Simulation summary

compound	space group	system	theory	D(E) averaged from about 0.4 eV below to about 0.4 eV above EF [states/eV per atom]
OsSi	Pm-3m	neutral Si vacancy, 32-atom cell	GGA-PBEsol	0.370